Computed values

When tetragonal Cu2MgSiS4 in No. 121 is calculated with GGA-PBEsol, the B_0 is 84 GPa.